Calculated properties

Calculations on Cr2Cu2Sr2TeS5 (Pm) (in the unit cell of Ba2Cu2Cr2TeS5) with PBEsol yield an arithmetic mean of the Voigt and Reuss shear moduli of 25.83 GPa, a Hill-averaged Young's modulus of 65.18 GPa, a maximum local spin moment of 2.877 μB, a Poisson's ratio (Voigt–Reuss–Hill average) of 0.262, a longitudinal wave velocity of the polycrystalline aggregate of 4.184 km/s and a transverse acoustic velocity vT in polycrystalline form of 2.376 km/s.